At the r²SCAN level, Ta at the Σ5 (310)[001] symmetric tilt grain boundary in fcc Rh (substituting for Rh 2.9 Å from the boundary plane, one solute atom per 0.91 nm²) (remark: this method missed its lab check) shows a segregation energy from substitutional solution in bulk rhodium (negative when the solute is bound) of 0.04 eV.
At the r²SCAN level, Co at the coincidence interface of Rh(111) with N-terminated TiN(111) (one solute atom per 1.00 nm², matched at 16:13 surface cells, rotated by 13.9°, TiN strained by -0.4% and -0.4%) (remark: not checked against measurements; an idealized interface, with no sites tried inside the TiN) shows a ΔE_seg for the most stable segregation site, bulk Rh substitutional reference (negative = attractive) of -0.42 eV.